Compound	System	Theory	Ligand ring N–Ni Wiberg bond order	Ni-OH bond order (Wiberg)	Smallest Wiberg bond order among the Ni–OH2 bonds	Largest Ni–O(water) Wiberg bond index
[Ni(C3H4N2)2(OH)(H2O)3]⁺ in aqueous solution	octahedral, triplet, ligand bound by 2 ring N, protonated at ring N ×2; ligand, in any protonation state: pyrazole	ωB97M-V/SMD//B3LYP-D4 with no outer waters	0.22	0.24	0.13	0.14